First-principles data

formula; system; functional; remark; log10 of the uptake rate on Cu(111) over that on SiOCH (150 °C)
bare Cu(111) versus methylated amorphous SiO2 (a model of SiOCH), with 2.8 Si-CH3 and 1.4 OH per nm²; initial uptake of tetraisopropoxohafnium with no inhibitor, precursor at 10 Pa; transition-state theory on optB88-vdW//r²SCAN+rVV10 (no better than guessing on published processes); "r2SCAN+rVV10 missed its lab check on sticking probabilities; first steps on ideal surfaces, not a film's selectivity; one patch of a glass that a learned potential made; the slab may have a lower form; this approach missed its lab check on selectivity; uptake on Cu(111) may be too high"; 0.0